First-principles data

Calculations on Mg3Au2Al7 in R-3m with r2SCAN yield a calculated VBM–CBM gap of 0.00 eV.

Calculations on Na2Pb2O3 in C2/m with HSE06 yield a calculated lowest direct bandgap of 2.72 eV, a calculated electronic band gap Eg with SOC included of 2.27 eV and a calculated minimum vertical band gap in the presence of SOC of 2.74 eV.

With r2SCAN, we obtain for TiRuRh6 in P4/mmm a cell volume per atom of 13.9 Å3/atom.

Calculations on Y2AgCuO4 in P-6m2 with r2SCAN yield a G of 32.8 GPa, a Young modulus of 90.3 GPa, a Poisson coefficient of 0.38, a mass per unit volume of 5.39 g/cc, a bulk modulus of 118 GPa and an elastic anisotropy index Aᵁ of 4.9.

Calculations on TaRhIrCu in F-43m with r2SCAN yield an average Bader volume of Ta of 11.9 Å^3, an average Bader volume of Rh of 15.9 Å^3, an average Bader volume of Ir of 18.8 Å^3 and an average Bader volume of Cu of 10.7 Å^3.

With r2SCAN, we obtain for Zn2In in P63/mmc an indium electric field gradient (Vzz) of 6.95 ×10²¹ V/m², a quadrupole asymmetry parameter for indium of 0.00, a magnitude of CQ(In) of 130 MHz and an In NQR frequency ν_NQR (highest line) of 21.6 MHz.

Calculations on K3Tl3MnO8 in R-3m with HSE06 yield a calculated VBM–CBM gap of 2.27 eV.

With r2SCAN, we obtain for Hf7As2P2 in Imm2 an average Bader volume of Hf of 16.5 Å^3, an average Bader volume of As of 23.6 Å^3 and an average Bader volume of P of 21.2 Å^3.

Calculations on YScAu2Si2 in P3m1 with r2SCAN yield a worst-axis ρ0λ of 136 ×10⁻¹⁶ Ω m².

With r2SCAN, we obtain for Sr3SF3 in R-3 an interstitial electron count per f.u. of 0.46.

Calculations on Ni7Zn6Ge2 in Fd-3m with r2SCAN yield an enthalpy of formation of -0.23 eV/atom.

With r2SCAN, we obtain for Lu4Hf3O12 in P-1 a C44 of 94.9 GPa, a C55 of 95.1 GPa, a C66 of 105 GPa, a C14 of -11.1 GPa, a C15 of 4.3 GPa and a C16 of 0.6 GPa.

Calculations on Tl2SeBr2Cl4 in I4/mmm with r²SCAN + spin-orbit coupling yield a spin-orbit-induced spin splitting in the valence band of 0.00 meV, a coefficient α of the SOC-induced valence-band spin splitting of 0.00 eV Å, a spin splitting ΔCB of 0.00 meV and a coefficient α of the linear-in-k spin splitting in the conduction band of 0.00 eV Å.

Calculations on Ti2Fe2IrPtGa2 in P-4m2 with r2SCAN yield a slope of ln(magnetic moment) vs. ln(volume) of 2.99 and a bulk modulus of 181 GPa.

Calculations on VIr5Al4 in P4/mmm with r2SCAN yield a C11 of 461 GPa, a C12 of 115 GPa, a C13 of 187 GPa, a C33 of 364 GPa, a C44 of 151 GPa and a C66 of 138 GPa.

With r2SCAN, we obtain for Ti4NiRu3 in Pmmm a ħω_p of 3.57 eV, a root-mean-square Fermi velocity of 4.49 ×10⁵ m/s, a λ × ρ0 of 18.3 ×10⁻¹⁶ Ω m², a plasma frequency along the direction where it is lowest of 2.57 eV, an ωp,max of 4.07 eV and a ρ × λ (best axis) of 14.5 ×10⁻¹⁶ Ω m².

With r2SCAN, we obtain for Ti3Cr8Al in R3m a shortest Cr–Cr distance of 2.38 Å, a shortest Cr–Al bond length of 2.80 Å and a shortest Ti–Cr bond length of 2.80 Å.

Calculations on K3Sr2RuO6 in C2/m with r2SCAN yield a separation of the two highest valence bands in the VBM spin channel of 0.00 eV.

With HSE06, we obtain for TlOF in Pnma a calculated VBM–CBM gap of 1.64 eV.

With r²SCAN shifted to the HSE06 gap, we obtain for Ag3RuF6 in P21/c a refractive index at 589 nm for light polarized along b of 1.85, a refractive index (589 nm, 5° from c) of 1.87 and a refractive index at 589 nm nearly normal to the bc plane of 1.89.

With r2SCAN, we obtain for RuRhPdPt in P4mm a shortest Ru–Rh bond length of 2.61 Å, a shortest Pd–Pd distance of 2.71 Å and a shortest Pt–Pt distance of 2.71 Å.

With r²SCAN+rVV10, we obtain for Sr2Eu2Bi2O in I4/mmm a cell volume per atom of 30.1 Å3/atom.

Calculations on K2TcN3 in Cmcm with r2SCAN yield a mean atoms-in-molecules (AIM) charge on K of 0.83 e, a mean atoms-in-molecules (AIM) charge on Tc of 1.97 e and a mean atoms-in-molecules (AIM) charge on N of -1.21 e.

With r2SCAN, we obtain for Zr2Rh in Cmcm an absorptive part of the interband relative permittivity at 3 eV of 15 and an absorptive part of the interband relative permittivity at 5 eV of 11.